{"formula": "Si(100)-(2×1), with one F on each dimer atom", "case": "recoil ejection of F from the surface, kick along the outward normal to the F atom, which has 1 F-Si bond to the surface and is outermost, 1.18 nm² cell at 0 K", "xc": "PBEsol on r2SCAN geometries", "remark": "the same calculation in r2SCAN missed its lab check on differences between elements' cohesive energies", "rigid dissociation energy for loss of neutral F (no atoms relaxed) [eV]": 6.09}